Computed values

Task: estimate the r²SCAN result for the (010) surface of Li₂CoTiO₄ (space group C2/m, no. 12) (thickness t = 7.4 Å).
Answer: largest atomic spin magnetic moment 2.528 μB

Task: estimate the LDA result for Si₃Ge₂C₃ (space group Fmm2, no. 42).
Answer: energy relative to the composition-weighted average of Si₃Ge and GeC₃ in their P4̄m2 forms -108.7 meV atom⁻¹

Q: What does GGA-PBEsol give for the (112̄0) surface of TaW₂C₃ (space group P6̄m2, no. 187) (thickness t = 5.9 Å)?
A: The workfunction is 4.5 eV.

Task: estimate the GGA-PBE result for the (100) surface of TiVO₄ (space group P4̄2₁m, no. 113) (thickness t = 6.9 Å).
Answer: largest atomic spin magnetic moment 1.515 μB